Simulation summary

Ta3Nb2C5 (C2/m) | PET-OMat-S (machine-learned potential) | bulk modulus: 302 GPa